Calculated properties

An O atom (bonded to 1 In and 2 Ga; to 2 In and 1 Ga without the defect; 2.91 Å from the defect) at interstitial H (charge -1; as a hydroxyl; nearest metals Ga at 2.2 Å, In at 2.5 Å, Zn at 2.6 Å, Ga at 2.7 Å and Ga at 2.8 Å) in amorphous InGaZnO4 quenched at 3 K/ps was studied in HSE06 on r²SCAN geometries (remark: such values missed their lab check; a learned potential made the glass; it may ionize in a larger cell; metals trap two of the electrons, and in HSE06 such forms are almost never as stable as charge +1; includes a lasting rearrangement of the glass), where its ¹⁷O QCC (C_Q) equals 5.47 MHz.